Computed values

Crystal & Symmetry & System & Method & Remark & Result \\
\hline
amorphous Al$_2$O$_3$ sandwiched between TiN(001) electrodes & - & Al atom (bonded to 6 O at 1.84 to 2.18 Å; 4.1 Å into the amorphous Al2O3 from the electrode's outer plane) in a stack & PBEsol ΔSCF on r2SCAN geometries & atoms' shifts narrowly missed their lab check; one small model of the interface; the stack has a lower, rebuilt form; the oxide's binding energies are probably too high & BE(Al 2p) from the Fermi level after calibration against a single measured line 76.25 eV \\
single gas-phase pair of neutral Tc and Ag atoms & - & most stable electronic state found, E = 0 for the dissociated atoms & scalar-relativistic LDA & not checked against measurements & interaction energy at a separation of 0.35 Å 8071.3 eV; interaction energy at a separation of 0.4 Å 5535.1 eV; interaction energy at a separation of 0.45 Å 3932.5 eV; interaction energy at a separation of 0.5 Å 2893.2 eV; interaction energy at a separation of 0.6 Å 1653.5 eV; interaction energy at a separation of 0.7 Å 963.5 eV \\
single gas-phase pair of neutral Cd and Au atoms & - & most stable electronic state found, E = 0 for the dissociated atoms & scalar-relativistic ωB97M-V & not checked against measurements & interaction energy at a separation of 0.9 Å 484.7 eV; interaction energy at a separation of 1 Å 309.4 eV; interaction energy at a separation of 1.1 Å 200.9 eV; interaction energy at a separation of 1.2 Å 131.6 eV; interaction energy at a separation of 1.3 Å 86.88 eV; interaction energy at a separation of 1.4 Å 57.32 eV \\
clean Mo(110) & - & reaction SiMe3(NEt2) → C7H18NSi* + H* (by C-H scission; SiMe3(NEt2) = (diethylamino)trimethylsilane), slab cell with a surface area of 1.12 nm² & rev-vdW-DF2//r2SCAN+rVV10 & not checked against measurements & ΔE$_{rxn}$ (separated reactants → adsorbed products) -1.54 eV \\
orthorhombic PtSi & Pnma & Ni incorporated on the Si sublattice & r²SCAN & not checked against measurements; the crystal distorts easily, so it may depend on the cell & formation energy relative to the most stable Ni site in the extreme Pt-rich limit, where a native defect has zero formation energy 0.70 eV; formation energy relative to the most stable Ni site in the extreme Si-rich limit, where a native defect has zero formation energy 1.81 eV; E$_f$ − E$_f$,min for Ni sites at mid-range chemical potentials 1.26 eV \\
gaseous Ir(O2CH)2 & - & name: bis(formato)iridium & r2SCAN-D4//ωB97X-D3(BJ) & not checked against measurements & vertical ionisation energy (VIE) 8.56 eV; adiabatic ionization potential 8.48 eV; vertical electron affinity 1.34 eV \\
SiOCH, modeled as methylated amorphous SiO$_2$ with 2.8 Si-CH$_3$ and 1.4 OH per nm² & - & reaction RuCpEt(CO)2 → Ru(C5H5)Et(CO)* + CO (RuCpEt(CO)2 = dicarbonyl(cyclopentadienyl)(ethyl)ruthenium) at a full inhibitor layer of (dimethylamino)trimethylsilane (bound by SiMe3(NMe2) + H* → SiC3H9* + C2H7N; 0.7 per nm²), lateral cell area 1.45 nm², under 10 Pa of gas & transition-state theory on r2SCAN+rVV10 & not checked against measurements; an unconfirmed saddle; one patch of a glass that a learned potential made; the slab may have a lower form; with estimated vibrations & log10 A (s⁻¹), reaction from the adsorbed state, 250 °C 12.4; decadic logarithm of the rate coefficient in s⁻¹ for reaction out of the adsorbed state at 250 °C -10.1 \\
gas-phase reaction Sn(NEt2)4 + NH3 → Sn(NH2)(NEt2)3 + HNEt2 & - & - & ωB97M-V//PBE0-D3(BJ) & not checked against measurements & reaction enthalpy at 298 K -2.4 kJ/mol; Gibbs free energy change of the reaction at 298 K and 1 bar -19 kJ/mol; Gibbs free energy change of the reaction at 500 K and 1 bar -30 kJ/mol; Gibbs free energy change of the reaction at 700 K and 1 bar -42 kJ/mol \\
gas-phase bond fission of SiF$_2$(SH) yielding SiF(SH) + F & - & - & ωB97M-V//ωB97X-D3(BJ) & not checked against measurements & bond dissociation energy at 0 K 4.46 eV \\
single gas-phase pair of neutral K and Y atoms & - & most stable electronic state found, E = 0 for the dissociated atoms & scalar-relativistic CCSD(T) & not checked against measurements & interaction energy at a separation of 1.5 Å 24.50 eV; interaction energy at a separation of 1.6 Å 17.75 eV; interaction energy at a separation of 1.8 Å 9.355 eV; interaction energy at a separation of 2 Å 4.969 eV; interaction energy at a separation of 2.2 Å 2.742 eV; interaction energy at a separation of 2.4 Å 1.564 eV \\
amorphous indium gallium zinc oxide with an atomic ratio of In:Ga:Zn = 2:1:1 & - & O atom (neighbours Ga at 1.88 Å (which has 4 O), Ga at 2.02 Å (5 O), In at 2.15 Å (6 O), In at 2.40 Å (6 O); 2.6 Å from the defect) at an O vacancy (charge +2; the missing O was bonded to 2 Ga and 1 Zn; nearest metals Zn at 2.0 Å, Ga at 2.2 Å, Ga at 2.3 Å, Ga at 2.5 Å and Ga at 3.3 Å), broadened by 1 eV, energy scale aligned to the experimental peak of ZnO & r2SCAN with a full core hole & such values missed their lab check; a learned potential made the glass & O K-edge XANES onset energy at σ = 0.25 Mb 531.89 eV; intensity-weighted mean energy of the O K-edge absorption (528–548 eV) 538.89 eV; X-ray absorption peak energy E$_p$ (O K edge, 1st of 4 peaks) 533.6 eV; E$_{peak}$ (O K-edge XAS, 2nd of 4 peaks) 537.5 eV; photon energy at the 3rd of 4 O K-edge absorption maxima 540.7 eV; X-ray absorption peak energy E$_p$ (O K edge, 4th of 4 peaks) 546.5 eV \\
single gas-phase pair of neutral Ti and Hg atoms & - & lowest electronic state identified & scalar-relativistic r2SCAN & - & energy of the highest occupied orbital at an internuclear distance of 2.2 Å -3.63 eV; energy of the highest occupied orbital at an internuclear distance of 2.4 Å -3.50 eV; energy of the highest occupied orbital at an internuclear distance of 2.6 Å -3.38 eV \\
polar orthorhombic ZrO$_2$ (space group 29) with cation-site In at 6.25% and compensating O vacancies on 1.56% of the O sublattice & - & (111) thin film under 0% epitaxial strain, equal biaxial, one Zr$_{30}$In$_2$O$_{63}$ SQS supercell, single-domain, Cartesian 1 along the longest lattice vector of the polar cell, 3 along +P with fluorite as the zero of polarization & r2SCAN+rVV10 & - & e33^clamped-ion 0.61 C m⁻²; internal-strain term of e33 -2.02 C m⁻²; elastic constant C33 without internal-strain relaxation 421 GPa \\
reaction Al(N(CH3)2)(CH3)* → Al(N(CH3)2)* + CH3* on W(110) & - & - & rev-vdW-DF2 & - & Al-C separation at the saddle point for the dissociating bond 2.53 Å; magnitude of the TS imaginary frequency with the slab atoms held fixed 176 cm^-1; net charge on the adsorbate at the saddle point (Bader partitioning) -0.03 e; ZPE correction to the forward barrier -0.04 eV \\
gaseous RuF3(OH)⁺ & - & cation of: trifluoro(hydroxo)ruthenium & ωB97M-V//ωB97X-D3(BJ) & - & ground-state multiplicity 2 \\
clean Rh(111) & - & C atom (in C2H5Zn; bonded to 3 H and C) of reacted ZnEt2 (split into C2H5Zn (on Rh) and C2H5 (on Rh)), adsorbed at an areal density of 1.01/nm² & RPBE ΔSCF on r2SCAN+rVV10 geometries & not checked against measurements; other products may be lower; the hole is probably overscreened in this small cell; a charge-transfer final state, so the main line may lie higher & C 1s CLS (reference: C bonded to 3 H and C in gas-phase Et2Zn, work function φ of the adsorbate-free surface added) -0.97 eV \\
EtNH2 adsorbed on Si(100)-(2×1), with one H on each dimer atom & - & adsorbed without dissociation, 0.85/nm² & r2SCAN+rVV10 & not checked against measurements & adsorption energy, negative when adsorption is favourable -0.32 eV \\
cubic AlSb & F-43m & Cr incorporated on the Al sublattice & HSE & spin-orbit coupling matters here, and is left out; less sure for a partly filled d or f shell; a charge may not be stable; this method missed its lab check & (+/0) level relative to the valence band maximum 0.04 eV; (+/0) level's depth below the conduction band minimum 1.72 eV \\
single layer of In$_2$S$_3$ adopting an α-In$_2$Se$_3$-type lattice & - & +1% equibiaxial strain, relaxation seeded with a polar structure, top/bottom metal coordination 6/4 & HSE06 on r2SCAN+rVV10 geometries & not checked against measurements & calculated VBM–CBM gap 2.03 eV \\
second intermediate in the aqueous cleavage of the Si-O bond of Si(OH)2F-OSiH3 (a cluster model of SiO2) by HF with H3PO4 & - & 3 further explicit waters, etchant at 1 mol/L, its parts already together, associative path; at this point: adduct & B3LYP-D4/C-PCM & - & d(Si–O) for the bond to the leaving group 1.919 Å \\
W on Ga's site with added F near the interface of amorphous Al2O3 on amorphous InGaZnO4 & - & 0.5 Å into the amorphous InGaZnO4 from interface 1 & TASK & one site in one model; shallow levels aren't counted; includes a wider rearrangement of the stack & thermodynamically stable charge state for all Fermi levels in the gap of amorphous InGaZnO$_4$ 2 e \\
reaction [InCl$_5$(H$_2$O)]²⁻ + Cl⁻ ⇌ [InCl$_6$]³⁻ + H$_2$O in aqueous solution & - & - & r2SCAN-D4/SMD//B3LYP-D4 with 12 explicit outer waters & the same calculation in ωB97M-V/SMD missed its lab check; the method's mean absolute error on like measurements is 1.9 log units & base-10 logarithm of the binding constant K at 25 °C -5.6 \\
non-crystalline Ga$_2$O$_3$ & - & Ga atom (bonded to 4 O and 1 H; to 5 O without the defect; 1.80 Å from the defect) at an O vacancy holding two H (charge 0; as two H on metals; the missing O was bonded to 4 Ga; nearest metals Ga at 1.8 Å, Ga at 2.1 Å, Ga at 2.2 Å, Ga at 2.3 Å and Ga at 3.2 Å) & r²SCAN & such values missed their lab check; a learned potential made the glass & ⁷¹Ga C_Q -15.3 MHz; EFG asymmetry parameter η 0.38 \\
cubic diamond (C) & - & B on a lattice site complexed with Al on a lattice site, charge 0, C3v symmetry, local vibrational mode: the only one, 2-fold degenerate & HSE06 at r2SCAN's lattice & - & harmonic wavenumber 1395 cm^-1 \\
fcc Ir(100) with one adsorbed C atom per cell & - & 118 Å² surface cell & r²SCAN & not checked against measurements & share of surface-reflected electrons that conserve k∥ 0.76; share of reflected electrons that change band 0.26 \\
o-HfO$_2$:Zr (Pca2₁, 25% of cations) with the dopants filling successive neighbouring cation planes stacked along [100] & - & stress-free Hf$_{24}$Zr$_8$O$_{64}$ cell, monodomain, 1 = long axis, 3 = polarization direction with fluorite as the nonpolar reference & r²SCAN & not checked against measurements & piezoelectric tensor component e$_{33}$ -1.33 C m⁻²; piezoelectric tensor component e$_{31}$ -1.84 C m⁻²; piezoelectric tensor component e$_{32}$ -1.56 C m⁻²; piezoelectric tensor component e$_{15}$ -0.29 C m⁻²; piezoelectric tensor component e$_{24}$ 0.65 C m⁻² \\
gaseous SiF3(NEt2)⁻ & - & doublet, anion of: (diethylamino)trifluorosilane & ωB97X-D3(BJ) & the ion is at best metastable & largest F–Si–N bond angle 109 degrees \\
an extra Cu atom in amorphous Ti42C17N41 & - & relaxed from the largest voids, mean over sites & r²SCAN & this method missed its lab check; a learned potential made the glass; single hops understate the barrier to diffusion & single-hop diffusion barrier, easiest hop 0.80 eV; E$_{sol}$(TS) of the lowest-barrier hop, ref. bulk Cu 1.45 eV \\
the reaction CH3C(CH2)N* → CH3C(CH)N* + H* on Co/Si-terminated CoSi(100) & - & - & optB88-vdW//rev-vdW-DF2 & the same calculation in rev-vdW-DF2 missed its lab check & activation energy from the adsorbed reactant 0.68 eV \\
TaSi2 & P6222 & interstitial P & LAK + defect scattering theory & not checked against measurements & Tr(Δρ$_0$)/(3c) (c → 0) 58.4 μΩ cm per at.% \\
the gas-phase dissociation AlMe(NMe3)⁺ → AlMe + NMe3⁺ & - & - & ωB97M-V//ωB97X-D3(BJ) & not checked against measurements & dissociation energy (T = 0 K) 2.23 eV \\
polar o-ZrO$_2$ with 3.12% of the cations replaced by Ce & - & fully relaxed at zero stress, one Zr$_{31}$CeO$_{64}$ special quasirandom structure, uniform switching path that exchanges the polar and spacer layers & HSE06 on r2SCAN+rVV10 geometries & - & calculated VBM–CBM gap (at the transition state) 4.18 eV \\